First-principles data

Crystal & Symmetry & System & Functional & Remark & Result \\
\hline
PdNb$_2$ZrSi$_4$ & Pm & - & PET-OMAD-S (machine-learned potential) & - & mean atomic volume 15 Å³ per atom \\
Ni$_5$PtFe$_2$Mn$_2$ & P4mm & uniaxial strain ∥ [001]: -1% & DFT-PBEsol & - & calculated bandgap 0.0 eV \\
GaIn$_5$Se$_6$ & - & sheet & PBE+rVV10L & doubtful & E$_{vac}$ − E$_{CBM}$ 4.2 eV \\
AlGaNP & P3m1 & - & SevenNet-l3i5 (machine-learned potential) & without LO-TO splitting & highest optical phonon frequency at Γ 640 cm^-1 \\
ThSbTe & P4/nmm & biaxial ε$_∥$ = +1%, (001) plane & DFT (LDA) & - & density of states N(E) averaged over approximately E$_F$ ± 0.2 eV 0.459 states/eV per atom \\
lanthanum scandium oxide & P3m1 & - & DFT-PBEsol & doubtful: it includes the strain energy of another functional's geometry & enthalpy of formation -3.4 eV/atom \\
AlYN$_2$ & R$\bar{3}$m & - & DFT-PBE & - & Debye temperature from elastic constants 602.7 K \\
ordered In$_{0.75}$Ga$_{0.25}$Se & Pm & uniaxial strain ∥ [100]: -1.2% & revPBE+D3(BJ) & - & calculated bandgap 0.5 eV \\